According to r²SCAN+rVV10, AlI8InY2 (space group P-1) has a frequency of the lowest Γ-point optical mode (negative values denote imaginary frequencies) of 17.22 cm^-1.

At the r²SCAN level, BiGaMg2O6 (space group R3) (remark: without LO-TO splitting) shows a highest optical phonon frequency at Γ of 640 cm^-1.

At the HSE12 level, RhCu (space group P4mm) shows a V/N of 13 Å³ per atom.

At the r²SCAN level, Ca2SeTe (space group P-6m2) shows a calculated band gap of 2.6 eV.